DFT results

VKBr$_4$Cl$_2$ (I-4m2) | r²SCAN | m$_h$* (harmonic average over directions): 1.878 m₀
InAlK$_2$Te$_4$ (I-42m) | r²SCAN | m$_h$* (harmonic average over directions): 0.656 m₀
ZrZnO$_3$ (Pnma) | LDA | m$_h$* (harmonic average over directions): 0.979 m₀
CaSrBa$_2$Se$_4$ (Cmmm) | LDA | m$_h$* (harmonic average over directions): 0.401 m₀ | Hill-averaged shear modulus G$_H$: 27.53 GPa | Young's modulus (Voigt–Reuss–Hill average): 69.28 GPa | highest zone-center phonon frequency of the computed cell: 176.4 cm⁻¹ | isotropic Poisson ratio (VRH): 0.258 | polycrystalline longitudinal elastic wave velocity v$_l$: 4.165 km/s
Mo$_2$WS$_5$Te (P3m1) | GFN1-xTB (tight binding) (remark: doubtful: it relaxed to a cell whose proportions differ from the given one's by over 8%) | m$_h$* (harmonic average over directions): 0.607 m₀ | Hill-averaged shear modulus G$_H$: 40.77 GPa | Young's modulus (Voigt–Reuss–Hill average): 102.1 GPa | elastic stiffness coefficient c$_{11}$: 187.1 GPa | elastic stiffness coefficient c$_{12}$: 30.49 GPa
Sc2InBN4 (Pm) | MS2 | m$_h$* (harmonic average over directions): 0.698 m₀
AlSc$_2$In$_2$N$_5$ (R3m) | BEEF-vdW | m$_h$* (harmonic average over directions): 0.601 m₀
Mg$_6$GeO$_8$ (Fm-3m) | PBEsol (remark: doubtful) | m$_h$* (harmonic average over directions): 1.135 m₀
AlNaSe$_2$ (C2) | SCAN | m$_h$* (harmonic average over directions): 1.608 m₀
LaCaAsS (R3m) | WC | m$_h$* (harmonic average over directions): 0.554 m₀
PdLi$_2$H$_4$ (I4/mmm) | mBJ | m$_h$* (harmonic average over directions): 1.473 m₀
AgCaTeCl (R-3m) | r²SCAN+D3(BJ) | m$_h$* (harmonic average over directions): 0.572 m₀
Bi$_3$Ba$_6$IBr$_2$ (C2/m) | PBEsol | m$_h$* (harmonic average over directions): 0.420 m₀ | Hill-averaged shear modulus G$_H$: 12.21 GPa | Young's modulus (Voigt–Reuss–Hill average): 30.78 GPa | isotropic Poisson ratio (VRH): 0.260 | polycrystalline longitudinal elastic wave velocity v$_l$: 2.580 km/s
ZnCdRbCsF$_6$ (F-43m) | PBEsol (remark: doubtful) | m$_h$* (harmonic average over directions): 1.052 m₀
Al$_6$AsSb$_5$ (P3m1) | PBEsol | m$_h$* (harmonic average over directions): 0.187 m₀ | Hill-averaged shear modulus G$_H$: 30.10 GPa | Young's modulus (Voigt–Reuss–Hill average): 76.55 GPa | elastic stiffness coefficient c$_{11}$: 100.8 GPa | elastic stiffness coefficient c$_{12}$: 35.59 GPa
Au$_5$AgFr$_2$S$_4$ (P-1) | r²SCAN | m$_h$* (harmonic average over directions): 0.549 m₀ | Hill-averaged shear modulus G$_H$: 5.50 GPa | Young's modulus (Voigt–Reuss–Hill average): 14.27 GPa | highest zone-center phonon frequency of the computed cell: 338.8 cm⁻¹ | isotropic Poisson ratio (VRH): 0.297 | polycrystalline longitudinal elastic wave velocity v$_l$: 1.599 km/s
Lu4Te3SeS3 (C2) | PBEsol (remark: doubtful) | m$_h$* (harmonic average over directions): 0.515 m₀
Cd4Pb2SSe5 (P3m1) | PBEsol+D3(BJ) | m$_h$* (harmonic average over directions): 1.075 m₀
In$_2$ScYN$_4$ (P4mm) | r²SCAN | m$_h$* (harmonic average over directions): 0.748 m₀
AuK$_2$H$_5$ (I4mm) | MGGAC (remark: doubtful) | m$_h$* (harmonic average over directions): 1.981 m₀
Li4CaAs2 (R-3m) | r²SCAN | m$_h$* (harmonic average over directions): 0.367 m₀
PbSnTl$_2$Te$_3$ (Cm) | r²SCAN (remark: doubtful) | m$_h$* (harmonic average over directions): 0.180 m₀
NaInBr4 (I-4) | r²SCAN | m$_h$* (harmonic average over directions): 2.183 m₀
RhSc3S6 (R-3) | vdW-DF2 | m$_h$* (harmonic average over directions): 0.481 m₀ | Hill-averaged shear modulus G$_H$: 40.26 GPa | Young's modulus (Voigt–Reuss–Hill average): 99.83 GPa | elastic stiffness coefficient c$_{11}$: 118.9 GPa | elastic stiffness coefficient c$_{12}$: 34.52 GPa | elastic stiffness coefficient c$_{13}$: 42.12 GPa
GaAl$_7$P$_3$As$_4$Sb (Pm) | PBEsol | m$_h$* (harmonic average over directions): 0.270 m₀ | Hill-averaged shear modulus G$_H$: 40.33 GPa | Young's modulus (Voigt–Reuss–Hill average): 102.3 GPa | highest zone-center phonon frequency of the computed cell: 425.9 cm⁻¹ | energy of mixing ΔE$_{mix}$ (reference states: Ga$_8$P$_3$As$_4$Sb and Al$_8$P$_3$As$_4$Sb, both in space group Pm): 1.848 meV/atom | isotropic Poisson ratio (VRH): 0.269
NaLiZnSe₂ (P3m1, trigonal) | PBEsol | m$_h$* (harmonic average over directions): 0.445 m₀ | Hill-averaged shear modulus G$_H$: 20.59 GPa | Young's modulus (Voigt–Reuss–Hill average): 51.98 GPa | elastic stiffness coefficient c$_{11}$: 76.33 GPa | elastic stiffness coefficient c$_{12}$: 29.29 GPa
AgCa$_2$LiBr$_6$ (R3) | PBEsol (remark: doubtful) | m$_h$* (harmonic average over directions): 2.751 m₀
NbAlBa$_2$O$_6$ (Fm-3m) | TASK (remark: doubtful) | m$_h$* (harmonic average over directions): 1.276 m₀
GaAl4P5 (R3m) | GAM | m$_h$* (harmonic average over directions): 0.371 m₀
TlSeS (P21/c) | LDA | m$_h$* (harmonic average over directions): 0.388 m₀
NbScS$_4$ (C2/m) | r²SCAN (remark: doubtful) | m$_h$* (harmonic average over directions): 1.078 m₀
BaPdTe2O6 (C2/c) | r²SCAN | m$_h$* (harmonic average over directions): 1.790 m₀